Computed values

amorphous In2O3, O atom (neighbours In at 2.08 Å (which has 5 O), In at 2.13 Å (5 O), In at 2.38 Å (6 O), In at 2.64 Å (6 O); 3.89 Å from the defect) at an O vacancy (charge 0; the missing O was bonded to 4 In; nearest metals In at 1.8 Å, In at 2.2 Å, In at 2.9 Å, In at 3.0 Å and In at 3.1 Å) | LAK ΔSCF on r²SCAN geometries (remark: not checked against measurements; a learned potential made the glass; it may ionize in a larger cell; includes a lasting rearrangement of the glass) | O 1s core-level shift (CLS) from the mean O binding energy in the pristine film: -0.23 eV
underdense amorphous InGaZnO4 of density 5.53 g/cm³, O atom (neighbours In at 2.04 Å (which has 4 O), In at 2.13 Å (5 O), In at 2.16 Å (6 O)), quenched structure 7, no defects | HSE06 ΔSCF on r²SCAN geometries (remark: not checked against measurements; a learned potential made the glass) | O 1s core-level shift (CLS) from the mean O binding energy in the pristine film: -0.30 eV
amorphous phase of In-Ga-Zn-O with 1:1:4 cation stoichiometry, O atom (of a hydroxyl; neighbours Zn at 1.94 Å (which has 4 O), In at 2.06 Å (3 O); H at 1.015 Å; 1.01 Å from the defect) at interstitial H (charge -1; as a hydroxyl; nearest metals Zn at 2.2 Å, Zn at 2.3 Å, In at 2.5 Å, Zn at 2.7 Å and Zn at 2.9 Å) | LAK ΔSCF on r²SCAN geometries (remark: a learned potential made the glass; metals trap two of the electrons, and in HSE06 such forms are almost never as stable as charge +1; includes a lasting rearrangement of the glass; without the cell's charged background, about 0.2 eV higher per unit of positive charge) | O 1s core-level shift (CLS) from the mean O binding energy in the pristine film: 0.58 eV
film of ZrO2 on SiO2-covered Si(001), O atom (bonded to 1 Si at 1.60 Å and 1 Zr at 1.97 Å with an angle of 144°; 0.4 Å into the amorphous SiO2 from the SiO2/ZrO2 interface nearest the channel's lower face) in a stack | HSE06 ΔSCF (remark: atoms' shifts narrowly missed their lab check; one small model of the interface) | O 1s core-level shift (CLS) from the average BE inside the amorphous SiO2 covering the channel's upper face: -1.44 eV
beta-Ga2O3 [C2/m], C on O's site next to interstitial Ga, charge +3, on the Ga site with 4 O at 1.84 to 1.87 Å and the O site with 3 Ga at 1.84 to 1.94 Å, atom: O with 1 C at 1.56 Å and 3 Ga at 1.98 to 2.17 Å, 1.6 Å from the defect | HSE06 ΔSCF on r²SCAN geometries (remark: such values missed their lab check) | ΔEB(O 1s) relative to the same site in the perfect lattice: 2.69 eV | O 1s XPS chemical shift vs. the mean of all oxygen sites in the defect-free crystal: 2.82 eV
a-Al2O3/a-InGa3Zn2O8 stack, O atom (bonded to 1 Ga at 1.87 Å, 1 Hf at 1.97 Å and 1 Zn at 2.01 Å; bonded to the added Hf; 1.4 Å into the amorphous InGa3Zn2O8 from the interface) at Hf on Ga's site with added H (charge +2; 2.5 Å into the amorphous InGa3Zn2O8 from the interface) in a stack | r²SCAN ΔSCF on HSE06 geometries (remark: atoms' shifts narrowly missed their lab check; one small model of the interface; includes a wider rearrangement of the stack) | O 1s BE shift vs. the same atom without the defect: 0.25 eV
Al-doped HfO2/SiO2 on Si(001), O atom (bonded to 2 Si at 1.60 to 1.66 Å with an angle of 165°; 1.3 Å into the amorphous SiO2 from the Si/SiO2 interface at the channel's lower face) in a stack | r²SCAN ΔSCF on HSE06 geometries (remark: atoms' shifts narrowly missed their lab check; one small model of the interface) | O 1s core-level shift (CLS) from the average BE inside the amorphous SiO2 covering the channel's upper face: 0.16 eV
α-cristobalite SiO2 (101) with silanol number αOH = 4.9 nm⁻² (single silanols), O atom (in BCl3HHfO2; bonded to H, B and Hf) of the adsorbed product of the step B-O-H* + HfCl4 → B-O-HfCl3* + HCl (earlier: BCl3 binds at O-H and loses Cl as HCl, then H2O replaces the grafted group's Cl with OH, releasing HCl (twice)), coverage 0.61 × 10¹⁴ cm⁻² | HSE06 ΔSCF on r²SCAN+rVV10 geometries (remark: not checked against measurements; the product may have lower forms) | O 1s XPS peak shift in binding energy, referenced to O with 2 bonded H neighbours in H2O vapour: -0.41 eV
amorphous phase of In-Ga-Zn-O with 3:1:1 cation stoichiometry, O atom (neighbours Zn at 1.96 Å (which has 4 O), Zn at 2.03 Å (4 O), In at 2.22 Å (4 O), In at 2.23 Å (5 O); 2.38 Å from the defect) at interstitial H (charge -1; as H on metal; nearest metals In at 1.9 Å, In at 2.0 Å, In at 2.7 Å, Zn at 2.9 Å and In at 3.2 Å) | HSE06 ΔSCF on r²SCAN geometries (remark: not checked against measurements; a learned potential made the glass; usually not the lowest form at this charge; includes a lasting rearrangement of the glass; without the cell's charged background, about 0.2 eV higher per unit of positive charge) | O 1s core-level shift (CLS) from the mean O binding energy in the pristine film: -0.29 eV
sapphire (aluminum oxide), Si_Al-V_Al complex, charge -2, atom: O with 1 Si at 1.76 Å and 2 Al at 1.80 to 1.81 Å, 1.8 Å from the defect | PBEsol ΔSCF on r²SCAN geometries (remark: such values missed their lab check) | change in oxygen 1s binding energy from its perfect-crystal value: -0.88 eV
a-ZrO2/a-Al2O3 stack, O atom (bonded to 2 Al at 1.84 to 1.92 Å and 1 Zr at 2.10 Å; 2.2 Å from the defect's centre; 0.4 Å into the amorphous Al2O3 from the interface) at an O vacancy (charge +2; 0.6 Å into the amorphous ZrO2 from the interface) in a stack | PBEsol ΔSCF on HSE06 geometries (remark: atoms' shifts narrowly missed their lab check; one small model of the interface; includes a wider rearrangement of the stack; includes this model's interface dipole) | O 1s binding energy shift relative to the average inside the defect-free amorphous ZrO2: 1.95 eV | O 1s binding energy shift due to initial-state effects, relative to the line averaged over the interior of the amorphous ZrO2 before the defect is introduced: 1.33 eV | screening contribution to the O 1s binding-energy shift with respect to the average inside the a-ZrO2 without the defect: 0.62 eV
layer of (001)-oriented m-HfO2 with an amorphous SiO2 underlayer, O atom (bonded to 1 Si at 1.67 Å and 1 Hf at 1.92 Å with an angle of 137°; bonded to the added Hf; 2.4 Å into the amorphous SiO2 from the interface) at interstitial Hf (charge -2; 1.1 Å into the amorphous SiO2 from the interface) in a stack | r²SCAN ΔSCF on HSE06 geometries (remark: atoms' shifts narrowly missed their lab check; one small model of the interface; includes a wider rearrangement of the stack; atoms move off their sites; includes this model's interface dipole) | ΔEB(O 1s) relative to the average inside defect-free monoclinic HfO2: -1.50 eV
monoclinic HZO (HfZrO4) [Pc, monoclinic], Si_Hf-O_i complex, polar orthorhombic phase, Hf and Zr in alternate (001) planes, charge 0, atom: O with 1 O at 1.44 Å, 1 Hf at 2.15 Å and 1 Zr at 2.17 Å, bonded to the defect's own O | r²SCAN ΔSCF (remark: such values missed their lab check) | ΔEB(O 1s) relative to the same site in the perfect lattice: 2.11 eV | O 1s XPS chemical shift vs. the mean of all oxygen sites in the defect-free crystal: 1.89 eV | O 1s BE shift due to initial-state effects, relative to the same lattice site in the pristine bulk: 1.94 eV | final-state contribution to the O 1s core-level shift relative to the same site in the perfect crystal: 0.17 eV
TiN(001)/a-ZrO2/TiN(001) MIM structure with 5.2 added oxygen atoms per nm², O atom (bonded to 2 Ti at 1.92 to 2.09 Å and 1 Zr at 2.03 Å; 2.5 Å from the defect's centre; 1.8 Å into the amorphous ZrO2 from the electrode's outer plane) at interstitial O (1.7 Å into the amorphous ZrO2 from the electrode's outer plane) in a stack | LAK ΔSCF on r²SCAN geometries (remark: atoms' shifts narrowly missed their lab check; one small model of the interface; includes a wider rearrangement of the stack; atoms move off their sites; the shift's zero is unsure by a few tenths of an eV) | O 1s binding energy shift with respect to the average in defect-free amorphous ZrO2 at 3–5.5 Å from the metal: -0.43 eV
amorphous phase of In-Ga-Zn-O with 2:3:1 cation stoichiometry, O atom (of a hydroxyl; neighbours Ga at 2.02 Å (which has 5 O), Ga at 2.06 Å (5 O), Zn at 2.06 Å (5 O); H at 0.985 Å; 0.98 Å from the defect) at interstitial H (charge +1; as a hydroxyl; nearest metals Ga at 2.6 Å, Zn at 2.6 Å, Ga at 2.6 Å, Ga at 2.9 Å and Ga at 3.3 Å) | r²SCAN ΔSCF (remark: a learned potential made the glass; without the cell's charged background, about 0.2 eV higher per unit of positive charge) | O 1s core-level shift (CLS) from the mean O binding energy in the pristine film: 1.55 eV
a-Al2O3/a-SiO2 stack, O atom (bonded to 3 Al at 1.75 to 2.14 Å; 3.6 Å from the defect's centre; 1.2 Å into the amorphous Al2O3 from the interface) at interstitial H (charge -1; 0.5 Å into the amorphous Al2O3 from the interface) in a stack | HSE06 ΔSCF (remark: atoms' shifts narrowly missed their lab check; one small model of the interface; includes a wider rearrangement of the stack) | O 1s BE shift vs. the same atom without the defect: 0.42 eV
amorphous In-Ga oxide (In:Ga = 1:1), O atom (of a hydroxyl; neighbours In at 2.24 Å (which has 6 O), In at 2.28 Å (5 O), In at 2.29 Å (6 O); H at 0.976 Å; 0.98 Å from the defect) at interstitial H (charge -1; as a hydroxyl; nearest metals In at 2.6 Å, In at 2.7 Å, Ga at 2.8 Å, In at 2.8 Å and In at 3.0 Å) | HSE06 ΔSCF on r²SCAN geometries (remark: a learned potential made the glass; the structure isn't a minimum in HSE06; metals trap two of the electrons, and in HSE06 such forms are almost never as stable as charge +1; includes a lasting rearrangement of the glass; without the cell's charged background, about 0.2 eV higher per unit of positive charge) | O 1s core-level shift (CLS) from the mean O binding energy in the pristine film: 1.55 eV
amorphous ternary oxide containing indium and gallium in a mole ratio of 1 to 2, O atom (neighbours Ga at 1.80 Å (which has 4 O), Ga at 1.88 Å (4 O), In at 2.13 Å (5 O); 1.42 Å from the defect) at an O vacancy (charge +2; the missing O was bonded to 1 In and 2 Ga; nearest metals Ga at 1.7 Å, Ga at 1.9 Å, In at 2.2 Å, In at 3.2 Å and Ga at 3.5 Å) | HSE06 ΔSCF on r²SCAN geometries (remark: not checked against measurements; a learned potential made the glass; without the cell's charged background, about 0.2 eV higher per unit of positive charge) | O 1s core-level shift (CLS) from the mean O binding energy in the pristine film: 0.56 eV
bare NiAl(110) surface, O atom (bonded to C and Al, and to Al of the surface) of intact adsorbed AlMe2(OiPr), coverage 1.08 × 10¹⁴ cm⁻² | PBEsol ΔSCF on r²SCAN+rVV10 geometries (remark: not checked against measurements) | core-level O 1s binding-energy shift (relative to O bonded to C and Al in gaseous AlMe2(OiPr), after adding the adsorbate-free surface's work function): -0.44 eV
HfO2/GaAs(110) interface, O atom (bonded to 3 Hf at 2.06 to 2.10 Å; 4.2 Å into the amorphous HfO2 from the interface) in a stack | HSE06 ΔSCF (remark: atoms' shifts narrowly missed their lab check; one small model of the interface) | O 1s binding energy shift relative to the average inside the amorphous HfO2: 0.39 eV
a-Al2O3/a-InGaZnO4 stack, O atom (bonded to 2 Al at 1.76 to 1.84 Å and 1 Zn at 2.03 Å; 0.3 Å into the amorphous Al2O3 from the interface) in a stack | r²SCAN ΔSCF on HSE06 geometries (remark: atoms' shifts narrowly missed their lab check; one small model of the interface; the band offset between the layers probably has the wrong sign) | O 1s binding energy shift relative to the average inside the amorphous InGaZnO4: 0.23 eV
amorphous ternary oxide containing gallium and zinc in a mole ratio of 1 to 2, O atom (neighbours Zn at 1.93 Å (which has 4 O), Zn at 1.95 Å (4 O), Zn at 2.00 Å (4 O), Zn at 2.13 Å (4 O)), quenched structure 1, no defects | r²SCAN ΔSCF (remark: not checked against measurements; a learned potential made the glass) | O 1s core-level shift (CLS) from the mean O binding energy in the pristine film: -0.08 eV
Si2N2O [Cmc21], vacancy of O next to interstitial H, charge -1, atom: O with 2 Si at 1.62 to 1.64 Å, 3.4 Å from the defect | r²SCAN ΔSCF (remark: such values missed their lab check) | change in oxygen 1s binding energy from its perfect-crystal value: -0.73 eV | initial-state term of ΔEB(O 1s) (defective minus perfect crystal): -0.69 eV | ΔEB(O 1s) due to final-state effects (vs. the pristine host): -0.04 eV
monoclinic hafnia [P21/c, monoclinic], In_Hf-V_O complex, charge +1, on the O site with 3 Hf at 2.04 to 2.14 Å, atom: O with 2 Hf at 2.00 to 2.11 Å and 1 In at 2.15 Å, 2.2 Å from the defect | r²SCAN ΔSCF (remark: such values missed their lab check) | ΔEB(O 1s) relative to the same site in the perfect lattice: 0.30 eV | O 1s XPS chemical shift vs. the mean of all oxygen sites in the defect-free crystal: 0.05 eV | O 1s BE shift due to initial-state effects, relative to the same lattice site in the pristine bulk: 0.47 eV | final-state contribution to the O 1s core-level shift relative to the same site in the perfect crystal: -0.17 eV
ZnO(11-20) capped with amorphous Al2O3, O atom (bonded to 3 Al at 1.78 to 1.84 Å; 5.0 Å into the amorphous Al2O3 from the interface) in a stack | r²SCAN ΔSCF on HSE06 geometries (remark: atoms' shifts narrowly missed their lab check; one small model of the interface; includes this model's interface dipole) | O 1s binding energy shift relative to the average inside the ZnO layer: 0.07 eV
amorphous phase of In-Ga-Zn-O with 2:2:1 cation stoichiometry, O atom (of a hydroxyl; neighbours Ga at 1.86 Å (which has 4 O), In at 2.09 Å (6 O); H at 1.034 Å; 1.03 Å from the defect) at interstitial H (charge +1; as a hydroxyl; nearest metals Ga at 2.5 Å, Ga at 2.5 Å, In at 2.6 Å, Ga at 2.7 Å and In at 3.1 Å) | r²SCAN ΔSCF (remark: a learned potential made the glass; without the cell's charged background, about 0.2 eV higher per unit of positive charge) | O 1s core-level shift (CLS) from the mean O binding energy in the pristine film: 1.02 eV
amorphous Ga-Zn oxide (Ga:Zn = 2:1), O atom (neighbours Ga at 1.83 Å (which has 4 O), Ga at 1.86 Å (4 O), Ga at 1.89 Å (4 O)), defect-free, quenched sample 2 | r²SCAN ΔSCF (remark: not checked against measurements; a learned potential made the glass) | O 1s core-level shift (CLS) from the mean O binding energy in the pristine film: 0.43 eV
clean NiSi(010) slab (Miller indices referred to the Pnma cell with b shortest), O atom (bonded to C, and to Si of the surface) of intact adsorbed HCOOH, coverage 0.89 × 10¹⁴ cm⁻² | PBEsol ΔSCF on r²SCAN+rVV10 geometries (remark: not checked against measurements; the thin slab distorts; the surface is metastable, as it has a lower form) | O 1s BE shift (after adding the work function of the surface without adsorbates, reference: O attached to C in HCOOH vapor): -2.41 eV
clean (001)-oriented C54 TiSi2 surface, O atom (bonded to Ru, and to Si and Ti of the surface; one of 2 alike) of intact adsorbed RuO4, coverage 0.64 × 10¹⁴ cm⁻² | RPBE ΔSCF on r²SCAN+rVV10 geometries (remark: not checked against measurements; the thin slab distorts; the surface is metastable, as it has a lower form; partly dissociated, with a bond stretched by over 18%; at best metastable, as a reacted form is lower; a bond of the surface opens) | O 1s BE shift (after adding the work function of the surface without adsorbates, reference: O attached to Ru in RuO4 vapor): -5.18 eV
bare RuAl(110), O atom (bonded to C) of intact adsorbed Co(CO)3(NO), coverage 1.00 per nm² | RPBE ΔSCF on r²SCAN+rVV10 geometries (remark: not checked against measurements; at best metastable, as a reacted form is lower; a charge-transfer final state, so the main line may lie higher) | O 1s BE shift (after adding the work function of the surface without adsorbates, reference: O attached to C in Co(CO)3(NO) vapor): -2.87 eV
bare GaAs(110) surface, O atom (bonded to H and C) of intact adsorbed acetic acid, coverage 0.74 × 10¹⁴ cm⁻² | r²SCAN ΔSCF on r²SCAN+rVV10 geometries (remark: not checked against measurements; less sure, as electrons probably drifted into a level that the hole pulls down) | O 1s binding energy shift relative to O bonded to H and C in gas-phase AcOH: -1.16 eV | final-state (screening) part of the O 1s shift (relative to O bonded to H and C in gaseous AcOH): -2.41 eV
monoclinic zirconium dioxide, N_O center, charge -1, on the O site with 4 Zr at 2.15 to 2.27 Å, atom: O with 3 Zr at 2.05 to 2.14 Å, 4.3 Å from the defect | r²SCAN ΔSCF (remark: such values missed their lab check) | ΔEB(O 1s) relative to the same site in the perfect lattice: -0.33 eV | O 1s XPS chemical shift vs. the mean of all oxygen sites in the defect-free crystal: -0.55 eV | O 1s BE shift due to initial-state effects, relative to the same lattice site in the pristine bulk: -0.30 eV | final-state contribution to the O 1s core-level shift relative to the same site in the perfect crystal: -0.03 eV